First-principles data

crystal	symmetry	system	functional	result
Co3Ti2Sc	P4/mmm	(101)-oriented surface, film thickness 11.3 Å	PBEsol+DMFT	largest screened d-shell local moment in the paramagnetic phase 0.563 μ_B; maximum instantaneous local moment of a d shell 1.663 μ_B; QP mass enhancement 1.619
AlFeCo2	Fm-3m	Pt_Fe, substituted fraction x = 1/8	PBEsol+DMFT	largest screened d-shell local moment in the paramagnetic phase 2.602 μ_B; maximum instantaneous local moment of a d shell 2.809 μ_B